At the transition-state theory on optB88-vdW//r2SCAN+rVV10 level, the reaction [C6H5N]H* + MoOCl4 → [C6H5N]MoCl4(OH)* at a full inhibitor layer of aniline (bound by aniline → C6H6N* + ½ H2; 2.7 per nm²) on pristine W(110) (1.48 nm² cell, gas at 10 Pa) (remark: not checked against measurements; the product can fall back, so it assumes a further step that takes 1 s; with estimated vibrations) shows a log10(r_net / s⁻¹) per site at 250 °C, competing reactions neglected of -6.6, a log10(r_net / s⁻¹) per site at 400 °C, competing reactions neglected of -5.2 and a log10(r_net / s⁻¹) per site at 550 °C, competing reactions neglected of -4.2.
According to optB88-vdW//r2SCAN+rVV10, the reaction O-[C5H5N]* + MoO2Cl2 → O-MoOCl2(O[C5H5N])* at a full inhibitor layer of pyridine (bound by pyridine → C5H4N* + H*; 2.0 per nm²), less one molecule per cell, on amorphous MoO3 with 4.1 OH per nm² (a model of molybdenum's native oxide) (1.46 nm² cell) (remark: not checked against measurements; a lower path may exist; a structure isn't fully relaxed; from a constrained structure, not a true saddle; its electronic state is in doubt; one patch of a glass that a learned potential made) has an apparent activation energy relative to the separated reactants of 1.23 eV and an activation energy from the adsorbed state of 2.41 eV.
At the rev-vdW-DF2//r2SCAN+rVV10 level, the reaction MoOF3* + H2 → MoHF3(OH)* on amorphous WO3 with 4.1 OH per nm² (a model of tungsten's native oxide) on which MoOF4 has reacted with a surface O-H* to give O-MoOF3* and HF (1.46 nm² cell) (remark: not checked against measurements; from a constrained structure, not a true saddle; one patch of a glass that a learned potential made; the precursor's own reaction is doubtful) shows an activation energy from the adsorbed state of 2.08 eV and an apparent activation energy relative to the separated reactants of 1.91 eV.
According to transition-state theory on optB88-vdW//r2SCAN+rVV10, bis(ethylcyclopentadienyl)ruthenium adsorbed on a full inhibitor layer of (dimethylamino)trimethylsilane (bound by SiMe3(NMe2) → SiC5H14N* + ½ H2; 1.9 per nm²), less one molecule per cell, on pristine Cu(110) (1.08 nm² cell) (remark: not checked against measurements; with estimated vibrations) has a molecular desorption activation energy from the local Arrhenius slope at 250 °C of 1.45 eV, a base-10 logarithm of the rate constant for desorption of the intact molecule in s⁻¹ at 150 °C of 0.4, a base-10 logarithm of the rate constant for desorption of the intact molecule in s⁻¹ at 250 °C of 3.7 and a base-10 logarithm of the rate constant for desorption of the intact molecule in s⁻¹ at 350 °C of 6.0.
At the transition-state theory on optB88-vdW//r2SCAN+rVV10 (no better than guessing on published processes) level, the initial uptake of bis(1-dimethylamino-2-propoxo)nickel with no inhibitor on bare Ru(0001) as against amorphous SiO2 with 4.1 × 10¹⁴ OH/cm² (precursor at 10 Pa) (remark: r2SCAN+rVV10 missed its lab check on sticking probabilities; first steps on ideal surfaces, not a film's selectivity; one patch of a glass that a learned potential made; the slab has a lower form; this approach missed its lab check on selectivity; uptake on Ru(0001) may be too high) shows a log10[uptake rate on Ru(0001) / uptake rate on SiO2] at 150 °C of 0.0, a log10[uptake rate on Ru(0001) / uptake rate on SiO2] at 250 °C of 0.0 and a log10[uptake rate on Ru(0001) / uptake rate on SiO2] at 350 °C of 0.0.
At the HSE06-D3(BJ)//r2SCAN+rVV10 level, the reaction O-[C3H9Si]* + HfCp(OMe)3 → O-Hf(C5H5)(OMe)2* + [C3H9Si]OMe (HfCp(OMe)3 = (cyclopentadienyl)trimethoxohafnium) at a full inhibitor layer of (dimethylamino)trimethylsilane (bound by SiMe3(NMe2) + H* → SiC3H9* + C2H7N; 2.5 per nm²), less one molecule per cell, on amorphous HfO2 with 6.7 OH/nm² (1.19 nm² cell) (remark: not checked against measurements; from a constrained structure, not a true saddle; one patch of a glass that a learned potential made) shows an apparent activation energy relative to the separated reactants of -0.29 eV and an activation energy from the adsorbed state of 1.39 eV.
At the rev-vdW-DF2//r2SCAN+rVV10 level, the reaction Co(CO)3(NO) → Co(CO)2(NO)* + CO at a full inhibitor layer of (dimethylamino)trimethylsilane (bound by SiMe3(NMe2) + H* → SiC3H9* + C2H7N; 2.8 per nm²) on amorphous SiO2 with 4.1 OH/nm² (1.45 nm² cell) (remark: not checked against measurements; one patch of a glass that a learned potential made; the slab has a lower form) shows an apparent activation energy relative to the separated reactants of 1.28 eV, an activation energy from the adsorbed state of 1.64 eV, a ΔE_TS, inhibited minus uninhibited surface, each at its best site of 0.36 eV, a final-state energy with products adsorbed, relative to reactants at infinite separation of 1.28 eV and a net reaction energy with reactants and products at infinite separation of 1.38 eV.
At the transition-state theory on r2SCAN+rVV10 level, bis(ethylcyclopentadienyl)ruthenium adsorbed on a full inhibitor layer of pinacolborane (bound by HBpin → BC6H12O2* + ½ H2; 2.5 per nm²), less one molecule per cell, on pristine Ru(0001) (1.57 nm² cell) (remark: not checked against measurements; with estimated vibrations) shows a molecular desorption activation energy from the local Arrhenius slope at 250 °C of 0.84 eV, a log10(A_des / s⁻¹) for molecular desorption at 250 °C of 18.5, a base-10 logarithm of the rate constant for desorption of the intact molecule in s⁻¹ at 150 °C of 8.5, a base-10 logarithm of the rate constant for desorption of the intact molecule in s⁻¹ at 250 °C of 10.4 and a base-10 logarithm of the rate constant for desorption of the intact molecule in s⁻¹ at 350 °C of 11.7.
According to transition-state theory on optB88-vdW//r2SCAN+rVV10, Mo(CO)6 adsorbed on a full inhibitor layer of hexafluoroacetylacetone (enol) (bound by Hhfac → C5HO2F6* + ½ H2; 2.8 per nm²) on pristine TiN(100) (1.78 nm² cell, gas at 10 Pa) (remark: not checked against measurements; its electronic state is in doubt; with estimated vibrations) has a log10 of the equilibrium site occupancy (fraction of sites) by the intact molecule at 250 °C, neglecting reactions of -8.2.
According to optB88-vdW//r2SCAN+rVV10, the reaction O-H* + Hf(MeCp)2Me(OMe) → O-Hf(MeCp)2(OMe)* + CH4 (Hf(MeCp)2Me(OMe) = methoxo(methyl)bis(methylcyclopentadienyl)hafnium) on OH- and H-passivated Si(100)-(2×1) with one of each on every dimer and the OH groups lined up on a single side of the row (1.18 nm² cell) (remark: not checked against measurements) has a final-state energy with products adsorbed, relative to reactants at infinite separation of -3.00 eV, a net reaction energy with reactants and products at infinite separation of -2.76 eV and an E_des of the gaseous product of 0.24 eV.
According to r2SCAN+rVV10, the reaction Ru(acac)3 → Ru(acac)2* + acac* (Ru(acac)3 = tris(acetylacetonato)ruthenium) on pristine Pt(111) (1.67 nm² cell) (remark: this method missed its lab check on barriers; a higher saddle may lie on the way; its electronic state is in doubt; the saddle may be that of another motion) has an apparent activation energy relative to the separated reactants of -2.15 eV.
According to r2SCAN+rVV10, the reaction Ru(EtCp)2 → C14H17Ru* + H* (by C-H scission; Ru(EtCp)2 = bis(ethylcyclopentadienyl)ruthenium) at a full inhibitor layer of acetylacetone (enol) (bound by Hacac + OH* → C5H7O2* + H2O; 2.5 per nm²), less one molecule per cell, on disordered RuO2 layer on Ru(0001), with 3.8 OH per nm² (a model of ruthenium's native oxide) (1.57 nm² cell) (remark: not checked against measurements; one patch of a glass that a learned potential made) has an apparent activation energy relative to the separated reactants of 0.62 eV, an activation energy from the adsorbed state of 1.91 eV, a ΔE_TS, inhibited minus uninhibited surface, each at its best site of 1.04 eV and a final-state energy with products adsorbed, relative to reactants at infinite separation of -0.57 eV.
According to transition-state theory on r2SCAN+rVV10, the reaction C5H7O2* + H2O → Hacac + OH* at a full inhibitor layer of acetylacetone (enol) (bound by Hacac → C5H7O2* + H*; 2.6 per nm²) on clean TiSi2(001) with the C54 structure (1.57 nm² cell, gas at 10 Pa) (remark: this method missed its lab check on layers' densities and losses; the slab has a lower form) has a log10 of the reactive sticking coefficient at 250 °C of -10.4.
According to rev-vdW-DF2//r2SCAN+rVV10, the reaction Ta(NMe2)5 → Ta(NMe2)4* + NMe2* (Ta(NMe2)5 = pentakis(dimethylamido)tantalum) at a full inhibitor layer of acetic acid (bound by AcOH → C2H3O2* + ½ H2; 5.2 per nm²), less one molecule per cell, on bare TaN(100) (cubic, distorted) (1.54 nm² cell) (remark: not checked against measurements; a product has no bond to the surface, and might desorb; its electronic state is in doubt; the ideal slab's distortion is peculiar to this cell) has a final-state energy with products adsorbed, relative to reactants at infinite separation of -0.47 eV.
At the optB88-vdW//r2SCAN+rVV10 level, the reaction Ru(tmm)(CO)3 → C7H5O3Ru* + H* (by C-H scission, on the surface's metal atoms; Ru(tmm)(CO)3 = tricarbonyl(trimethylenemethane)ruthenium) on Mo(110), with half a layer of O in threefold hollows (2×1) (1.12 nm² cell) (remark: r2SCAN+rVV10 missed its lab check on barriers; a lower, reacted state exists; the saddle may be that of another motion) shows an activation energy from the adsorbed state of 0.80 eV.